Calculated properties

Formula & Case & Functional & Remark & Result \\
\hline
dried amorphous SiO2, with strained, exposed Si and 1.4 free OH per nm² & surface Si atom (bonded to 4 O, and to N of the adsorbate; 1.5 Å below the adsorbate-free surface's top heavy atom) beside intact adsorbed SiH2(NEt2)2, coverage 0.69 per nm² & r²SCAN on r²SCAN+rVV10 geometries & one small patch, and a learned potential made the glass; the surface is metastable, as it has a lower form; at best metastable, as a reacted form is lower & Bader charge of Si (ground state) 3.20 e; Bader charge of Si (with the core hole, counting its charge) 3.21 e \\
NF$_3$ on the chlorinated ($\bar{1}$11) surface of monoclinic HfO$_2$, carrying 2.3 terminal and 6.9 bridging Cl per nm² & intact molecule, surface coverage 0.76 nm^-2 & HSE06-D3//r²SCAN+rVV10 & not checked against measurements & adsorption energy (negative if bound) -0.17 eV \\
non-crystalline Al$_2$O$_3$ carrying 7.2 fluorine atoms per nm² of surface & surface Al atom (bonded to 4 O and F, and to O of the adsorbate; 1.7 Å below the adsorbate-free surface's top heavy atom) beside intact adsorbed hexafluoroacetylacetone (enol), adsorbate coverage of 0.90 per nm² & r²SCAN on r²SCAN+rVV10 geometries & one small patch, and a learned potential made the glass; the surface is metastable, as it has a lower form & Bader charge of Al (ground state) 2.53 e; Bader charge of Al (with the core hole, counting its charge) 3.00 e \\